Calculated properties

the gas-phase reaction LaCp3 + HF → LaCp2F + CpH by transition-state theory on CCSD(T)//PBE0-D3(BJ) (remark: not checked against measurements; the saddle lies below the separated products; the reactants first form a complex; the barrier from the reactants' complex may be much higher) -> decadic logarithm of the rate per molecule (s⁻¹) at T = 200 °C with 100 Pa of the co-reactant 4.2, decadic logarithm of the rate per molecule (s⁻¹) at T = 300 °C with 100 Pa of the co-reactant 4.1, decadic logarithm of the rate per molecule (s⁻¹) at T = 400 °C with 100 Pa of the co-reactant 4.0
gas-phase reaction Te(iPr)2 + H2O → Te(iPr)(OH) + C3H8 by transition-state theory on PBE0-D3(BJ) (remark: not checked against measurements; the barrier from the reactants' complex may be much higher) -> decadic logarithm of the rate per molecule (s⁻¹) at T = 200 °C with 100 Pa of the co-reactant -22.9, decadic logarithm of the rate per molecule (s⁻¹) at T = 300 °C with 100 Pa of the co-reactant -18.4, decadic logarithm of the rate per molecule (s⁻¹) at T = 400 °C with 100 Pa of the co-reactant -15.3
the gas-phase reaction Mo(NMe2)6 + NH3 → Mo(NH2)(NMe2)5 + HNMe2 by transition-state theory on r2SCAN-D4//PBE0-D3(BJ) (remark: not checked against measurements; the barrier from the reactants' complex may be much higher) -> decadic logarithm of the rate per molecule (s⁻¹) at T = 200 °C with 100 Pa of the co-reactant -26.0, decadic logarithm of the rate per molecule (s⁻¹) at T = 300 °C with 100 Pa of the co-reactant -21.1, decadic logarithm of the rate per molecule (s⁻¹) at T = 400 °C with 100 Pa of the co-reactant -17.7
the gas-phase reaction Hf(NEtMe)4 + H2S → Hf(NEtMe)3(SH) + HNEtMe by transition-state theory on r2SCAN-D4//PBE0-D3(BJ) (remark: not checked against measurements; the barrier from the reactants' complex may be much higher) -> decadic logarithm of the rate per molecule (s⁻¹) at T = 200 °C with 100 Pa of the co-reactant 2.5, decadic logarithm of the rate per molecule (s⁻¹) at T = 300 °C with 100 Pa of the co-reactant 2.3, decadic logarithm of the rate per molecule (s⁻¹) at T = 400 °C with 100 Pa of the co-reactant 2.2
gas-phase reaction Y(NMe2)3 + NH3 → Y(NH2)(NMe2)2 + HNMe2 by transition-state theory on r2SCAN-D4//PBE0-D3(BJ) (remark: not checked against measurements; the saddle lies below the separated products; the reactants first form a complex; the barrier from the reactants' complex may be much higher; at the collision or kT/h limit) -> decadic logarithm of the rate per molecule (s⁻¹) at T = 400 °C with 100 Pa of the co-reactant 6.9
the gas-phase reaction Ni(MeCp)2 + NH3 → Ni(MeCp)(NH2) + MeCpH by transition-state theory on r2SCAN-D4//PBE0-D3(BJ) (remark: not checked against measurements; the saddle lies below the separated products; the barrier from the reactants' complex may be much higher) -> decadic logarithm of the rate per molecule (s⁻¹) at T = 200 °C with 100 Pa of the co-reactant -11.4, decadic logarithm of the rate per molecule (s⁻¹) at T = 300 °C with 100 Pa of the co-reactant -9.0, decadic logarithm of the rate per molecule (s⁻¹) at T = 400 °C with 100 Pa of the co-reactant -7.3
gas-phase reaction TiH4 + NH3 → TiH3(NH2) + H2 by transition-state theory on PBE0-D3(BJ) (remark: not checked against measurements; the reactants first form a complex; the barrier from the reactants' complex may be much higher; at the collision or kT/h limit) -> decadic logarithm of the rate per molecule (s⁻¹) at T = 200 °C with 100 Pa of the co-reactant 7.0, decadic logarithm of the rate per molecule (s⁻¹) at T = 300 °C with 100 Pa of the co-reactant 7.0, decadic logarithm of the rate per molecule (s⁻¹) at T = 400 °C with 100 Pa of the co-reactant 6.9
gas-phase reaction Ru(thd)2(CO)2 + NH3 → Ru(NH2)(thd)(CO)2 + Hthd, thd: 2,2,6,6-tetramethyl-3,5-heptanedionato by transition-state theory on ωB97M-V//PBE0-D3(BJ) (remark: not checked against measurements; the saddle lies below the separated products; the barrier from the reactants' complex may be much higher) -> decadic logarithm of the rate per molecule (s⁻¹) at T = 200 °C with 100 Pa of the co-reactant -12.8, decadic logarithm of the rate per molecule (s⁻¹) at T = 300 °C with 100 Pa of the co-reactant -10.2, decadic logarithm of the rate per molecule (s⁻¹) at T = 400 °C with 100 Pa of the co-reactant -8.3
the gas-phase reaction Ru(iPr-amd)2(CO)2 + NH3 → Ru(NH2)(iPr-amd)(CO)2 + HiPr-amd, iPr-amd: N,N'-diisopropylacetamidinato by transition-state theory on r2SCAN-D4//PBE0-D3(BJ) (remark: not checked against measurements; the saddle lies below the separated products; the barrier from the reactants' complex may be much higher) -> decadic logarithm of the rate per molecule (s⁻¹) at T = 200 °C with 100 Pa of the co-reactant -2.8, decadic logarithm of the rate per molecule (s⁻¹) at T = 300 °C with 100 Pa of the co-reactant -0.4, decadic logarithm of the rate per molecule (s⁻¹) at T = 400 °C with 100 Pa of the co-reactant 0.8
gas-phase reaction Ir(Me-amd)(chd) + H2 → IrH(chd) + HMe-amd, Me-amd: N,N'-dimethylacetamidinato, chd: 1,3-cyclohexadiene by transition-state theory on ωB97M(2)//PBE0-D3(BJ) (remark: not checked against measurements; the saddle lies below the separated products; oxidative addition wasn't searched) -> decadic logarithm of the rate per molecule (s⁻¹) at T = 200 °C with 100 Pa of the co-reactant -6.9, decadic logarithm of the rate per molecule (s⁻¹) at T = 300 °C with 100 Pa of the co-reactant -3.8, decadic logarithm of the rate per molecule (s⁻¹) at T = 400 °C with 100 Pa of the co-reactant -1.7
the gas-phase reaction Ru(Me-amd)2(CO)2 + H2 → RuH(Me-amd)(CO)2 + HMe-amd, Me-amd: N,N'-dimethylacetamidinato by transition-state theory on PBE0-D3(BJ) (remark: not checked against measurements; oxidative addition wasn't searched) -> decadic logarithm of the rate per molecule (s⁻¹) at T = 200 °C with 100 Pa of the co-reactant -6.4, decadic logarithm of the rate per molecule (s⁻¹) at T = 300 °C with 100 Pa of the co-reactant -4.5, decadic logarithm of the rate per molecule (s⁻¹) at T = 400 °C with 100 Pa of the co-reactant -3.1
gas-phase reaction Ta(NtBu)(NEt2)3 + SiH4 → Ta(NtBu)H(NEt2)2 + SiH3(NEt2) by transition-state theory on PBE0-D3(BJ)//ωB97M-V (remark: not checked against measurements; the saddle lies below the separated products) -> decadic logarithm of the rate per molecule (s⁻¹) at T = 200 °C with 100 Pa of the co-reactant -4.7, decadic logarithm of the rate per molecule (s⁻¹) at T = 300 °C with 100 Pa of the co-reactant -3.7, decadic logarithm of the rate per molecule (s⁻¹) at T = 400 °C with 100 Pa of the co-reactant -2.9
gas-phase reaction SiHMe(OEt)2 + H2O → SiH(OH)(OEt)2 + CH4 by transition-state theory on r2SCAN-D4//PBE0-D3(BJ) (remark: not checked against measurements; the barrier from the reactants' complex may be much higher) -> decadic logarithm of the rate per molecule (s⁻¹) at T = 200 °C with 100 Pa of the co-reactant -15.2, decadic logarithm of the rate per molecule (s⁻¹) at T = 300 °C with 100 Pa of the co-reactant -12.3, decadic logarithm of the rate per molecule (s⁻¹) at T = 400 °C with 100 Pa of the co-reactant -10.3
the gas-phase reaction Zr(OMe)4 + HF → ZrF(OMe)3 + MeOH by transition-state theory on PBE0-D3(BJ) (remark: not checked against measurements; the reactants first form a complex; the barrier from the reactants' complex may be much higher) -> decadic logarithm of the rate per molecule (s⁻¹) at T = 400 °C with 100 Pa of the co-reactant 6.6
gas-phase reaction In(OiPr)3 + H2S → In(OiPr)2(SH) + iPrOH by transition-state theory on PBE0-D3(BJ) (remark: not checked against measurements; the reactants first form a complex; the barrier from the reactants' complex may be much higher; at the collision or kT/h limit) -> decadic logarithm of the rate per molecule (s⁻¹) at T = 200 °C with 100 Pa of the co-reactant 6.8
gas-phase reaction Se(NMe2)2 + H2O → Se(NMe2)(OH) + HNMe2 by transition-state theory on r2SCAN-D4//ωB97M-V (remark: not checked against measurements; the barrier from the reactants' complex may be much higher) -> decadic logarithm of the rate per molecule (s⁻¹) at T = 200 °C with 100 Pa of the co-reactant -9.2, decadic logarithm of the rate per molecule (s⁻¹) at T = 300 °C with 100 Pa of the co-reactant -7.1, decadic logarithm of the rate per molecule (s⁻¹) at T = 400 °C with 100 Pa of the co-reactant -5.6
gas-phase reaction VOCl3 + NH3 → VOCl2(NH2) + HCl by transition-state theory on ωB97M-V//PBE0-D3(BJ) (remark: not checked against measurements; the barrier from the reactants' complex may be much higher) -> decadic logarithm of the rate per molecule (s⁻¹) at T = 200 °C with 100 Pa of the co-reactant -5.8, decadic logarithm of the rate per molecule (s⁻¹) at T = 300 °C with 100 Pa of the co-reactant -4.3, decadic logarithm of the rate per molecule (s⁻¹) at T = 400 °C with 100 Pa of the co-reactant -3.2
the gas-phase reaction Zn(OMe)2 + NH3 → Zn(NH2)(OMe) + MeOH by transition-state theory on CCSD(T)//PBE0-D3(BJ) (remark: not checked against measurements; the saddle lies below the separated products; the reactants first form a complex; the barrier from the reactants' complex may be much higher) -> decadic logarithm of the rate per molecule (s⁻¹) at T = 200 °C with 100 Pa of the co-reactant 4.0, decadic logarithm of the rate per molecule (s⁻¹) at T = 300 °C with 100 Pa of the co-reactant 3.8, decadic logarithm of the rate per molecule (s⁻¹) at T = 400 °C with 100 Pa of the co-reactant 3.6
gas-phase reaction InMe2(OiPr) + H2O → InMe2(OH) + iPrOH by transition-state theory on ωB97M-V//PBE0-D3(BJ) (remark: not checked against measurements; the saddle lies below the separated products; the reactants first form a complex; the barrier from the reactants' complex may be much higher) -> decadic logarithm of the rate per molecule (s⁻¹) at T = 300 °C with 100 Pa of the co-reactant 6.8, decadic logarithm of the rate per molecule (s⁻¹) at T = 400 °C with 100 Pa of the co-reactant 6.1
the gas-phase reaction MoO2(acac)2 + H2 → MoO2H(acac) + Hacac, acac: acetylacetonato by transition-state theory on r2SCAN-D4//PBE0-D3(BJ) (remark: not checked against measurements) -> decadic logarithm of the rate per molecule (s⁻¹) at T = 200 °C with 100 Pa of the co-reactant -11.3, decadic logarithm of the rate per molecule (s⁻¹) at T = 300 °C with 100 Pa of the co-reactant -8.6, decadic logarithm of the rate per molecule (s⁻¹) at T = 400 °C with 100 Pa of the co-reactant -6.6
gas-phase reaction Zr(OMe)4 + H2S → Zr(OMe)3(SH) + MeOH by transition-state theory on ωB97M(2)//PBE0-D3(BJ) (remark: not checked against measurements; the saddle lies below the separated products; the barrier from the reactants' complex may be much higher) -> decadic logarithm of the rate per molecule (s⁻¹) at T = 200 °C with 100 Pa of the co-reactant 1.1, decadic logarithm of the rate per molecule (s⁻¹) at T = 300 °C with 100 Pa of the co-reactant 1.5, decadic logarithm of the rate per molecule (s⁻¹) at T = 400 °C with 100 Pa of the co-reactant 1.8
the gas-phase reaction SnCl4 + H2O → SnCl3(OH) + HCl by transition-state theory on PBE0-D3(BJ) (remark: not checked against measurements; the saddle lies below the separated products; the barrier from the reactants' complex may be much higher) -> decadic logarithm of the rate per molecule (s⁻¹) at T = 200 °C with 100 Pa of the co-reactant -3.0, decadic logarithm of the rate per molecule (s⁻¹) at T = 300 °C with 100 Pa of the co-reactant -1.9, decadic logarithm of the rate per molecule (s⁻¹) at T = 400 °C with 100 Pa of the co-reactant -1.1
gas-phase reaction ZrCp(NMe2)3 + HF → ZrF(NMe2)3 + CpH by transition-state theory on CCSD(T)//PBE0-D3(BJ) (remark: not checked against measurements; the barrier from the reactants' complex may be much higher) -> decadic logarithm of the rate per molecule (s⁻¹) at T = 200 °C with 100 Pa of the co-reactant -2.4, decadic logarithm of the rate per molecule (s⁻¹) at T = 300 °C with 100 Pa of the co-reactant -1.5, decadic logarithm of the rate per molecule (s⁻¹) at T = 400 °C with 100 Pa of the co-reactant -0.9
gas-phase reaction Zr(OtBu)4 + H2S → Zr(OtBu)3(SH) + tBuOH by transition-state theory on r2SCAN-D4//PBE0-D3(BJ) (remark: not checked against measurements; the saddle lies below the separated products; the barrier from the reactants' complex may be much higher) -> decadic logarithm of the rate per molecule (s⁻¹) at T = 200 °C with 100 Pa of the co-reactant 0.4, decadic logarithm of the rate per molecule (s⁻¹) at T = 300 °C with 100 Pa of the co-reactant 0.4, decadic logarithm of the rate per molecule (s⁻¹) at T = 400 °C with 100 Pa of the co-reactant 0.3
gas-phase reaction B(OMe)3 + H2S → B(OMe)2(SH) + MeOH by transition-state theory on CCSD(T)//PBE0-D3(BJ) (remark: not checked against measurements; the barrier from the reactants' complex may be much higher) -> decadic logarithm of the rate per molecule (s⁻¹) at T = 200 °C with 100 Pa of the co-reactant -11.3, decadic logarithm of the rate per molecule (s⁻¹) at T = 300 °C with 100 Pa of the co-reactant -8.8, decadic logarithm of the rate per molecule (s⁻¹) at T = 400 °C with 100 Pa of the co-reactant -7.1
gas-phase reaction Ru(EtCp)Et(CO)2 + NH3 → Ru(EtCp)(NH2)(CO)2 + C2H6 by transition-state theory on ωB97M-V//PBE0-D3(BJ) (remark: not checked against measurements; the barrier from the reactants' complex may be much higher) -> decadic logarithm of the rate per molecule (s⁻¹) at T = 200 °C with 100 Pa of the co-reactant -25.0, decadic logarithm of the rate per molecule (s⁻¹) at T = 300 °C with 100 Pa of the co-reactant -20.1, decadic logarithm of the rate per molecule (s⁻¹) at T = 400 °C with 100 Pa of the co-reactant -16.7
gas-phase reaction SiMe2(NMe2)2 + H2O → SiMe2(NMe2)(OH) + HNMe2 by transition-state theory on ωB97M(2)//PBE0-D3(BJ) (remark: not checked against measurements; the barrier from the reactants' complex may be much higher) -> decadic logarithm of the rate per molecule (s⁻¹) at T = 200 °C with 100 Pa of the co-reactant -7.8, decadic logarithm of the rate per molecule (s⁻¹) at T = 300 °C with 100 Pa of the co-reactant -6.1, decadic logarithm of the rate per molecule (s⁻¹) at T = 400 °C with 100 Pa of the co-reactant -4.9
gas-phase reaction Ir(MeCp)(chd) + H2 → IrH(chd) + MeCpH, chd: 1,3-cyclohexadiene by transition-state theory on r2SCAN-D4//PBE0-D3(BJ) (remark: not checked against measurements; the saddle lies below the separated products; oxidative addition wasn't searched) -> decadic logarithm of the rate per molecule (s⁻¹) at T = 200 °C with 100 Pa of the co-reactant -15.2, decadic logarithm of the rate per molecule (s⁻¹) at T = 300 °C with 100 Pa of the co-reactant -10.7, decadic logarithm of the rate per molecule (s⁻¹) at T = 400 °C with 100 Pa of the co-reactant -7.5
gas-phase reaction Sn(acac)2 + H2O → Sn(OH)(acac) + Hacac, acac: acetylacetonato by transition-state theory on ωB97M-V//PBE0-D3(BJ) (remark: not checked against measurements; the barrier from the reactants' complex may be much higher) -> decadic logarithm of the rate per molecule (s⁻¹) at T = 200 °C with 100 Pa of the co-reactant -4.7, decadic logarithm of the rate per molecule (s⁻¹) at T = 300 °C with 100 Pa of the co-reactant -3.5, decadic logarithm of the rate per molecule (s⁻¹) at T = 400 °C with 100 Pa of the co-reactant -2.6
gas-phase reaction Ta(OMe)5 + SiH4 → TaH(OMe)4 + SiH3(OMe) by transition-state theory on ωB97M(2)//PBE0-D3(BJ) (remark: not checked against measurements; the saddle lies below the separated products) -> decadic logarithm of the rate per molecule (s⁻¹) at T = 200 °C with 100 Pa of the co-reactant -1.7, decadic logarithm of the rate per molecule (s⁻¹) at T = 300 °C with 100 Pa of the co-reactant -1.2, decadic logarithm of the rate per molecule (s⁻¹) at T = 400 °C with 100 Pa of the co-reactant -0.8
gas-phase reaction Sr(Me-amd)2 + H2O → Sr(OH)(Me-amd) + HMe-amd, Me-amd: N,N'-dimethylacetamidinato by transition-state theory on CCSD(T)//PBE0-D3(BJ) (remark: not checked against measurements; the saddle lies below the separated products; the reactants first form a complex; the barrier from the reactants' complex may be much higher) -> decadic logarithm of the rate per molecule (s⁻¹) at T = 200 °C with 100 Pa of the co-reactant 4.5, decadic logarithm of the rate per molecule (s⁻¹) at T = 300 °C with 100 Pa of the co-reactant 5.4, decadic logarithm of the rate per molecule (s⁻¹) at T = 400 °C with 100 Pa of the co-reactant 6.0
the gas-phase reaction CoCl2(tmeda) + HF → CoFCl(tmeda) + HCl, tmeda: tetramethylethylenediamine by transition-state theory on r2SCAN-D4//PBE0-D3(BJ) (remark: not checked against measurements; the saddle lies below the separated products; the barrier from the reactants' complex may be much higher) -> decadic logarithm of the rate per molecule (s⁻¹) at T = 200 °C with 100 Pa of the co-reactant 1.8, decadic logarithm of the rate per molecule (s⁻¹) at T = 300 °C with 100 Pa of the co-reactant 1.9, decadic logarithm of the rate per molecule (s⁻¹) at T = 400 °C with 100 Pa of the co-reactant 1.9